Computed values

β-Si3N4 in P63/m
functional: DFT (r2SCAN)
directionally averaged hole effective mass (harmonic mean): 1.006 m_e

NaI in Fm-3m
functional: DFT (r2SCAN)
calculated band-gap energy: 4.48 eV
lab value: band gap 5.9 eV (rock salt, mostly low-temperature values)